Calculated properties

Q: What does DD-PBE0 on HSE06 geometries give for a F–As defect pair (F_i–As_Si) in diamond cubic Si (charge +1, spin 1/2, about Cs symmetry, nucleus: F with 2 Si at 1.73 to 1.84 Å, part of the defect, 1.84 Å from the atom with the most spin) (remark: this charge is never the stable one; probably depends on the cell's size)?
A: The net spin on the atom (in its Voronoi cell) is 0.021 electrons.